Computed values

crystal, case, functional, remark, E_form from 0.75 rutile-type TiO₂ + 0.25 rutile-type SnO₂ [meV per formula unit]
"TiO₂/SnO₂ superlattice (rutile phase, (101) stacking)", "alternating 3 and 1 cation planes, zero stress", HSE06 on r²SCAN+rVV10 geometries, not checked against measurements; the rutile cell can't hold a distortion that may lower it, 54.3